First-principles data

compound; space group; case; functional; mean lattice thermal conductivity in grains of 50 nm at 300 K by the Boltzmann equation in a learned potential [W/(m K)]
BeSrAsH; P4/nmm, No. 129; temperature: 300, grain: 50; Boltzmann equation in PET-MAD, on a structure that the potential relaxed and DFT didn't; 7.30